MgHgSe2 in R3m | PBEsol | volume 27.5 Å³/atom
delafossite AgInO2 in R-3m, -1% uniaxial strain along [11-20] | WC | lowest optical phonon at the zone centre (negative if imaginary) 73.04 cm⁻¹
Ga2BP3 in Imm2, on the lattice of Al2BP3 | HSE06 | calculated band gap 1.53 eV
Mg2Hg2ZnSe5 in R3m | BLYP+D3 | volume 26.4 Å³/atom